First-principles data

With r2SCAN, we obtain for V6PtSn [Pm-3, no. 200] a colour parameter L* of 83, a CIELAB red-green coordinate a* of 0.00, a b* of 2 and a CIELAB chroma C* of 2.